{"compound": "TiFeCoNi", "space_group": "Pmmm, orthorhombic", "method": "r2SCAN", "mean interband ε2 from 800 to 2500 nm": 24}
{"compound": "CsLiLa2S4", "space_group": "Cmcm, orthorhombic", "method": "r²SCAN+rVV10 shifted to the HSE06 gap", "refractive index at long wavelengths": 2.21, "electronic permittivity": 4.87, "refractive index at 589 nm": 2.32, "birefringence at long wavelengths": 0.037, "birefringence at 589 nm": 0.046, "Abbe number": 14}
{"compound": "Ca3GaAs3", "space_group": "P63/m, hexagonal", "method": "r²SCAN+rVV10", "bulk modulus [GPa]": 43}
{"compound": "SrGaAl", "space_group": "P-6m2", "method": "r2SCAN", "remark": "metallic, and in good metals electrons carry most of the heat", "bulk over shear modulus": 1.35, "longitudinal sound speed [km/s]": 4.88, "transverse sound speed [km/s]": 2.98, "mean sound speed [km/s]": 3.29, "Debye temperature [K]": 327, "minimum lattice thermal conductivity [W/(m K)]": 0.67}
{"compound": "thorium oxytelluride (ThOTe)", "space_group": "P4/nmm, tetragonal", "method": "r2SCAN", "elastic constant (C11) [GPa]": 165, "elastic constant (C12) [GPa]": 35.2, "elastic constant (C13) [GPa]": 17.2, "elastic constant (C33) [GPa]": 16.2, "elastic constant (C44) [GPa]": 20.2, "elastic constant (C66) [GPa]": 59.1}
{"compound": "TaRhP", "space_group": "P-62m, hexagonal", "method": "r2SCAN", "electrons per atom (filled shells, Ta 5d)": 4.1, "band centre from the Fermi level (filled shells, Ta 5d) [eV]": -3.16, "electrons per atom (filled shells, Rh 4d)": 8.2, "band centre from the Fermi level (filled shells, Rh 4d) [eV]": -3.62, "electrons per atom (filled shells, P 3p)": 3.5, "band centre from the Fermi level (filled shells, P 3p) [eV]": -5.66}
{"compound": "Na4Br3Cl", "space_group": "Pm-3m, cubic", "method": "r²SCAN+rVV10", "mean Bader charge (Na) [e]": 0.87, "mean Bader charge (Br) [e]": -0.87, "mean Bader charge (Cl) [e]": -0.90}
{"compound": "MnTiF6·6H2O", "space_group": "R-3, rhombohedral", "method": "r²SCAN+U+rVV10", "distance to the next valence band of its spin [eV]": 0.00, "distance to the valence top of the other spin [eV]": 2.32}
{"compound": "La4Mg5Ge6", "space_group": "Cmc21, orthorhombic", "method": "r2SCAN", "shear modulus [GPa]": 46.2, "Young's modulus [GPa]": 111, "Poisson ratio": 0.20, "density [g/cm³]": 4.99, "hydrostatic bulk modulus [GPa]": 61.2, "universal anisotropy index": 0.05}
{"compound": "NaSr2UF8", "space_group": "I4/mmm", "method": "r²SCAN+U", "magnetisation [T]": 0.19}
{"compound": "AuNp(PO4)2", "space_group": "P-1, triclinic", "method": "r²SCAN+U", "site moments (Np) [μB]": 1.92}
{"compound": "HfNi6Si4", "space_group": "P-6m2, hexagonal", "method": "HSE06", "theoretical band gap [eV]": 0.00}
{"compound": "SrMoF5", "space_group": "C2/c, monoclinic", "method": "r²SCAN+U", "electron density of states mass [m_e]": 5.3, "effective density of conduction states at 300 K [per cm³]": 3.1e+20, "distance to the next conduction band of its spin [eV]": 0.28, "hole density of states mass [m_e]": 22, "effective density of valence states at 300 K [per cm³]": 2.6e+21, "distance to the next valence band of its spin [eV]": 0.19}
{"compound": "Mg6ZnMnO8", "space_group": "P4/mmm, tetragonal", "method": "r²SCAN+U shifted to the HSE06 gap", "onset of direct absorption at 1 per μm [eV]": 4.46, "theoretical onset above band gap [eV]": 1.12, "onset of direct absorption at 10 per μm [eV]": 5.96, "direct absorption at 589 nm [per μm]": 0.00, "efficiency of an ideal solar cell 0.5 μm thick by direct absorption [%]": 0.1}
{"compound": "CuAu-I-type MnPd", "method": "r2SCAN", "field gradient Vzz (Mn) [×10²¹ V/m²]": -1.34, "field gradient's asymmetry (Mn)": 0.00, "quadrupole coupling size (Mn) [MHz]": 10.7, "highest NQR line (Mn) [MHz]": 3.20}
{"compound": "BaGeRuO5", "space_group": "C2/c, monoclinic", "method": "r2SCAN", "net magnetic moment [μB/atom]": 0.00}
{"compound": "K2TlMnBr6", "space_group": "P-1, triclinic", "method": "r²SCAN+U+rVV10", "electron density of states mass [m_e]": 1.7, "effective density of conduction states at 300 K [per cm³]": 5.5e+19, "distance to the next conduction band of its spin [eV]": 0.02, "hole mass [m_e]": 2.4, "hole density of states mass [m_e]": 2.7, "effective density of valence states at 300 K [per cm³]": 1.1e+20}
{"compound": "CaYZn2Al2", "space_group": "P-3m1", "method": "r2SCAN", "theoretical band gap [eV]": 0.00}
{"compound": "Ca2CdAsP", "space_group": "Cmc21, orthorhombic", "method": "r²SCAN+rVV10", "electrons per atom (filled shells, P 3p)": 4.8, "band centre from the valence band top (filled shells, P 3p) [eV]": -1.86}
{"compound": "ScZrZn4", "space_group": "F-43m, cubic", "method": "r2SCAN", "plasma frequency [eV]": 3.99, "rms Fermi velocity [×10⁵ m/s]": 4.26, "resistivity times mean free path [×10⁻¹⁶ Ω m²]": 14.7, "spin polarisation of current [%]": -20}
{"compound": "Mn2ZrSnO6", "space_group": "R3, rhombohedral", "system": "tin-119 Mössbauer spectra", "method": "r2SCAN", "isomer shift against CaSnO3 or SnO2 (Sn) [mm/s]": 0.12, "quadrupole splitting (Sn) [mm/s]": -0.13, "field gradient Vzz (Sn) [×10²¹ V/m²]": 1.53, "field gradient's asymmetry (Sn)": 0.00}
{"compound": "CaRh6Ge3Sb", "space_group": "P-6m2, hexagonal", "method": "r2SCAN", "interband ε2 (0.5 eV)": 38, "interband ε2 (0.75 eV)": 33, "interband ε2 (1 eV)": 35, "interband ε2 (1.25 eV)": 30, "interband ε2 (1.5 eV)": 25, "interband ε2 (2 eV)": 20}
{"compound": "Cu2FeAl", "space_group": "P4/mmm, tetragonal", "method": "r2SCAN", "volume [Å³/atom]": 12.1}
{"compound": "SrNi3Zn2", "space_group": "P6/mmm", "method": "r2SCAN", "interband ε2 (0.5 eV)": 30, "interband ε2 (0.75 eV)": 37, "interband ε2 (1 eV)": 33, "interband ε2 (1.25 eV)": 37, "interband ε2 (1.5 eV)": 24, "interband ε2 (2 eV)": 12}
{"compound": "Ti4PtN2", "space_group": "Cmcm, orthorhombic", "method": "r2SCAN", "mean Bader basin volume (Ti) [Å³]": 9.6, "mean Bader basin volume (Pt) [Å³]": 25.0, "mean Bader basin volume (N) [Å³]": 12.0}
{"compound": "Hf2Ga2Al", "space_group": "C2/m, monoclinic", "method": "r2SCAN", "absorption of a small sphere in water (400 to 700 nm) [μm²/μm³]": 12, "absorption of a small sphere in water (700 to 1350 nm) [μm²/μm³]": 5.2}
{"compound": "Ca3In2Si4", "space_group": "C2/m, monoclinic", "method": "r2SCAN", "absorption of a small sphere in water (400 to 700 nm) [μm²/μm³]": 9.8, "absorption of a small sphere in water (700 to 1350 nm) [μm²/μm³]": 3.1}
{"compound": "Mn6CN", "space_group": "R-3, rhombohedral", "method": "r2SCAN", "field gradient Vzz (Mn) [×10²¹ V/m²]": -6.89, "field gradient's asymmetry (Mn)": 0.42, "quadrupole coupling size (Mn) [MHz]": 54.9, "highest NQR line (Mn) [MHz]": 15.9, "field gradient Vzz (C) [×10²¹ V/m²]": -0.42, "field gradient's asymmetry (C)": 0.90}
{"compound": "SrPd2Ga3", "space_group": "P6/mmm, hexagonal", "method": "r2SCAN", "unscreened plasma energy of free electrons [eV]": 5.75, "least unscreened plasma energy over polarisations [eV]": 5.58, "lowest plasmon [eV]": 13.01, "plasmonic quality −ε1/ε2 at 633 nm": 0.98, "sunlight absorbed by an opaque piece [%]": 32, "daylight through a 10 nm film [%]": 44}
{"compound": "Cu3Ru4O12", "space_group": "Im-3", "method": "r²SCAN+U", "states at the Fermi level per eV per atom of its element (Cu 3d)": 0.029, "states at the Fermi level per eV per atom of its element (Ru 4d)": 0.77, "states at the Fermi level per eV per atom of its element (O 2p)": 0.12}
{"compound": "Mg5Pt4Ag", "space_group": "P4/mmm, tetragonal", "method": "r2SCAN", "elastic constant (C11) [GPa]": 196, "elastic constant (C12) [GPa]": 64.0, "elastic constant (C13) [GPa]": 96.8, "elastic constant (C33) [GPa]": 127, "elastic constant (C44) [GPa]": 75.0, "elastic constant (C66) [GPa]": 58.4}
{"compound": "RbYbP4O12", "space_group": "P21/c", "method": "r2SCAN", "electrons per atom (filled shells, Rb 4p)": 6.0, "band centre from the valence band top (filled shells, Rb 4p) [eV]": -8.26, "electrons per atom (filled shells, Yb 5d)": 1.2, "band centre from the valence band top (filled shells, Yb 5d) [eV]": -3.73, "electrons per atom (filled shells, Yb 4f)": 13, "band centre from the valence band top (filled shells, Yb 4f) [eV]": -1.16}